Calculated properties

Task: estimate the r²SCAN+rVV10 result for the Pt_Ni defect in calcium nickel oxide CaNi2O5 (space group Pmmn) (sublattice concentration 1/8) (remark: doubtful: it includes the strain energy of another functional's geometry).
Answer: substitution energy E_sub 2.26 eV

Q: What does HSE06 hybrid DFT give for Ni substituting for Pd in SrPdIn4 (space group P21/m) (1 in 4)?
A: The substitution energy E_sub is 1.12 eV.

Q: What does DFT (PBEsol) give for the P_C defect in hafnium zinc carbide Hf2ZnC (space group P63/mmc) (sublattice concentration 1/8) (remark: doubtful)?
A: The substitution energy E_sub is 0.48 eV.

Q: What does N12 give for Br substituting for Se (site 1 of 2) in Pd3AgSe6 (space group R3) (1 in 24) (remark: doubtful: it includes the strain energy of another functional's geometry)?
A: The substitution energy E_sub is -0.06 eV.

Q: What does PET-OMat-S (machine-learned potential) give for Nb substituting for Zr (13-fold site) in Zr3AgZn2 (space group P4/mmm) (1 in 12)?
A: The substitution energy E_sub is 0.66 eV.

Q: What does HSE06 hybrid DFT give for C substituting for N (site 3 of 6) in Sc4In3AlN8 (space group Pmm2) (1 in 16) (remark: doubtful: it includes the strain energy of another functional's geometry)?
A: The substitution energy E_sub is 4.27 eV.

Q: What does r2SCAN meta-GGA give for Ti substituting for Zr in reidite (ZrSiO4) (space group I41/a) (1 in 4)?
A: The substitution energy E_sub is 2.46 eV.

Task: estimate the r2SCAN meta-GGA result for the Fe_Ni defect in titanium nickel carbide Ti4NiC2 (space group Cmcm) (sublattice concentration 1/6).
Answer: substitution energy E_sub 1.06 eV

Q: What does PET-OMat-S (machine-learned potential) give for the Pd_Cu defect in CdCu2GeS3Te (space group Cm) (sublattice concentration 1/8)?
A: The substitution energy E_sub is 0.46 eV.

Task: estimate the PET-OMat-S+D3(BJ) (machine-learned potential) result for Mg substituting for Ga in InGa2As2Sb (space group I-4m2) (1 in 10).
Answer: substitution energy E_sub 0.04 eV

Task: estimate the MS1 result for the Au_Ru defect in Sc4RuZnGa2 intermetallic (space group R-3m) (sublattice concentration 1/4) (remark: doubtful: it includes the strain energy of another functional's geometry).
Answer: substitution energy E_sub -0.72 eV

Task: estimate the DFT (PBEsol) result for Sn substituting for Al in Mo3Co3Al2 (space group R32) (1 in 8).
Answer: substitution energy E_sub 0.98 eV

Q: What does DFT (PBEsol) give for the W_Co defect in VCo3 intermetallic (space group Pm-3m) (sublattice concentration 1/24)?
A: The substitution energy E_sub is 1.08 eV.

Q: What does DFT (PBEsol) give for Pt substituting for Co in CoNi2Ga3 (space group P4/mmm) (1 in 4)?
A: The substitution energy E_sub is -0.18 eV.

Task: estimate the SevenNet-l3i5 (machine-learned potential) result for the Mn_Si defect in platinum silicide Pt3Si (space group C2/m) (sublattice concentration 1/8).
Answer: substitution energy E_sub 1.13 eV

Q: What does r²SCAN+rVV10 give for the Al_Co defect in CsCl-type CoSc (sublattice concentration 1/16)?
A: The substitution energy E_sub is -0.46 eV.

Q: What does HSE06 hybrid DFT give for the Rh_Si defect in chalcopyrite magnesium silicon diphosphide (sublattice concentration 1/10) (remark: doubtful: it includes the strain energy of another functional's geometry)?
A: The substitution energy E_sub is 1.62 eV.

Q: What does vdW-DF-cx give for the W_Y defect in wakefieldite (yttrium vanadate) (sublattice concentration 1/6) (remark: doubtful: it includes the strain energy of another functional's geometry)?
A: The substitution energy E_sub is 8.34 eV.

Q: What does optB88-vdW give for Sb substituting for Pd in PdF2 (space group Pa-3) (1 in 8) (remark: doubtful: it includes the strain energy of another functional's geometry)?
A: The substitution energy E_sub is -2.78 eV.

Task: estimate the DFT-LDA result for the Ge_In defect (site 3 of 7) in In7NP6 (space group Cm) (sublattice concentration 1/21) (remark: doubtful: it includes the strain energy of another functional's geometry).
Answer: substitution energy E_sub 0.71 eV

Q: What does optB88-vdW give for the Mo_Fe defect in ScFeAl5 intermetallic (space group P4/mmm) (sublattice concentration 1/4) (remark: doubtful: it includes the strain energy of another functional's geometry)?
A: The substitution energy E_sub is 1.59 eV.

Q: What does optPBE-vdW give for the Pb_Al defect in Ta2NiAl3 intermetallic (space group R-3m) (sublattice concentration 1/12)?
A: The substitution energy E_sub is 2.91 eV.

Q: What does r2SCAN meta-GGA give for the Rb_Cs defect in ZrCs2Br5I (space group I4mm) (sublattice concentration 1/8)?
A: The substitution energy E_sub is 0.27 eV.

Task: estimate the rVV10 result for the Hf_Ti defect in 1T-titanium(IV) sulfide (sublattice concentration 1/9).
Answer: substitution energy E_sub -0.59 eV

Q: What does SevenNet-0 (machine-learned potential) give for the Cd_In defect (site 2 of 3) in indium selenide In5Se6 (space group C2/m) (sublattice concentration 1/15)?
A: The substitution energy E_sub is -0.17 eV.

Q: What does r²SCAN+rVV10 give for the Co_Ta defect (site 2 of 2) in 6R-tantalum(IV) selenide (sublattice concentration 1/8) (remark: doubtful)?
A: The substitution energy E_sub is 2.30 eV.

Q: What does r2SCAN meta-GGA give for the Fe_Mn defect in B2 PdMn (space group Pm-3m) (sublattice concentration 1/16)?
A: The substitution energy E_sub is 1.00 eV.

Task: estimate the r2SCAN meta-GGA result for the In_Au defect in Zr2AuAg intermetallic (space group I4/mmm) (sublattice concentration 1/8).
Answer: substitution energy E_sub 0.28 eV

Q: What does DFT (PBEsol) give for the Sc_Zr defect in zirconium gold germanide Zr2AuGe2 (space group P4/mbm) (sublattice concentration 1/12)?
A: The substitution energy E_sub is -0.38 eV.

Task: estimate the r2SCAN meta-GGA result for the Si_As defect (site 1 of 2) in Al3PAs2 (space group P63mc) (sublattice concentration 1/16) (remark: doubtful).
Answer: substitution energy E_sub 2.41 eV

Q: What does r²SCAN+rVV10 give for the Na_Mg defect in magnesium lead sulfide Mg2Pb3S5 (space group C2/m) (sublattice concentration 1/6) (remark: doubtful)?
A: The substitution energy E_sub is 1.10 eV.

Q: What does MACE-MPA-0+D3(BJ) (machine-learned potential) give for the Ir_Cu defect in chalcopyrite copper aluminum telluride (sublattice concentration 1/8)?
A: The substitution energy E_sub is 1.70 eV.